Simulation summary

Crystal	Space group	Case	Method	Result
tetragonal YScIn2N4	I-4m2, no. 119	+3% biaxial strain in the (001) plane	B1WC	calculated minimum direct band gap 2.394 eV
trigonal ordered Zn0.625Hg0.375S	P3m1, no. 156	on the lattice of Cd5Hg3S8	EV93	calculated minimum direct band gap 0.730 eV
triclinic AsPO2F6	P-1, no. 2	at 4 GPa	PBE0-1/3	calculated minimum direct band gap 9.148 eV
rhombohedral LuInB2O6	R-3, no. 148	on the lattice of LuGaB2O6	HSEsol	calculated minimum direct band gap 6.935 eV
triclinic bismuth disulfide (BiS2)	P-1, no. 2	-	HSE06+D3(BJ)	calculated minimum direct band gap 1.922 eV
orthorhombic gallium(III) arsenate (GaAsO4)	C222_1, no. 20	-	PBEsol	calculated minimum direct band gap 3.365 eV
triclinic ordered CuIn0.5Al0.5SSe	P1, no. 1	-	TM	calculated minimum direct band gap 0.758 eV
CsRb2Au3Sb2	R-3m	-	r2SCAN	calculated minimum direct band gap 1.413 eV
orthorhombic Ag2HgSiS2Te2	Fmm2, no. 42	-	HSE12+SOC	calculated minimum direct band gap 1.131 eV
monoclinic Cu2HgGeS2Te2	C2, no. 5	-1% biaxial strain in the (010) plane	HISS	calculated minimum direct band gap 1.165 eV; E_strained − E_unstrained 1.113 meV atom⁻¹; ⟨σ∥⟩ (tension positive) -0.752 GPa
Ga6Se5S	P3m1	at 3 GPa	r2SCAN+D3(BJ)	calculated minimum direct band gap 1.482 eV
rhombohedral ordered Sc0.6In0.4N	R-3m, no. 166	-	BLYP	calculated minimum direct band gap 1.872 eV